SnV4Nb (#216) / DFT (r2SCAN) / site-averaged V spin moment (incl. induced contributions) 0.27 Bohr magnetons
Cr4Mo5 (#139) / DFT (r2SCAN) (remark: With all its spins parallel, the crystal lies 208 meV per spin above this order in r2SCAN, which is far less than in the model. So its spins don't follow the model, and none of these values can be relied on) / site-averaged Cr spin moment (incl. induced contributions) 1.55 Bohr magnetons